{"formula": "YPd3 (100) (Pm-3m)/CaHI (001) (P4/nmm)", "xc": "r²SCAN+rVV10", "remark": "this method failed a lab check: work of separation", "work of separation [J m⁻²]": 0.719}